Calculated properties

At the r2SCAN-L level, AlGa3Ti2O10 (Cm) (remark: doubtful: it includes the strain energy of another functional's geometry) shows a formation energy referenced to the Cmcm phases of Al2TiO5 and Ga2TiO5 of 4.116 meV per atom.